Calculations on the gas-phase reaction e + SiHClBr2 → SiHBr2 + Cl⁺ + 2e with CCSD(T)//ωB97X-D3(BJ) (remark: not checked against measurements) yield a 0 K thermochemical limit for the reaction of 17.51 eV.
Calculations on dissociative electron capture by gaseous CoOF to give CoF⁻ and atomic oxygen with r2SCAN-D4//ωB97X-D3(BJ) (remark: not checked against measurements) yield a 0 K thermochemical limit for the reaction of 3.48 eV.
With B2GP-PLYP-D3(BJ)//ωB97X-D3(BJ), we obtain for the gas-phase dissociative electron attachment e⁻ + Cr(acac)2 → Cr(acac)⁻ + acac (acac: acetylacetonato) (remark: not checked against measurements) a 0 K thermochemical limit for the reaction of 5.07 eV.
Calculations on electron ionization of gaseous B(GeH3)Cl2 with neutral loss of BCl2 to leave GeH3⁺ and 2 free electrons with B2GP-PLYP-D3(BJ)//ωB97X-D3(BJ) (remark: not checked against measurements) yield a 0 K thermochemical limit for the reaction of 11.36 eV.